Simulation summary

α-cristobalite SiO2(101) surface with 4.9 single silanol groups per nm², band of the bend of OH bonded to Si and Zn (one mode per cell) at the reacting site before the step Zn-O-H* + HfCl4 → Zn-O-HfCl3* + HCl (earlier: ZnMe2 binds at O-H and loses Me as CH4, then H2O replaces the grafted group's Me with OH, releasing CH4), 1.6 nm² cell
functional: rev-vdW-DF2
remark: such values missed their lab check in r2SCAN+rVV10
harmonic vibrational frequency: 994 cm^-1

β-Si3N4(0001) (OH: 6.0 nm⁻², NH: 6.0 nm⁻²), gain peak (mostly the antisymmetric deformation of CH3 bonded to N; the 3rd highest in wavenumber of 3 such) in the infrared difference spectrum (after less before, reacting groups only, field normal to the surface, 20 cm-1 line width) of the step O-H* + Hf(NMe2)4 → O-Hf(NMe2)3* + HNMe2, 1.5 nm² cell
functional: r2SCAN+rVV10
remark: such values missed their lab check in r2SCAN+rVV10; the product may have lower forms
harmonic vibrational frequency: 1452 cm^-1

Si(100)-p(2×2) (clean, buckled dimers), band of the C-H stretch of CH3 bonded to N (mixed with the antisymmetric C-H stretch of CH3 bonded to N; the higher in wavenumber of 2 such; one mode per cell) at the reacting site after the step HfCp(NMe2)3 → Hf(C5H5)(NMe2)2* + NMe2*, 1.2 nm² cell
functional: r2SCAN+rVV10
remark: the product may have lower forms
harmonic vibrational frequency: 2988 cm^-1
anharmonicity-corrected wavenumber (Morse model): 2850 cm^-1
harmonic frequency with H replaced by D: 2205 cm^-1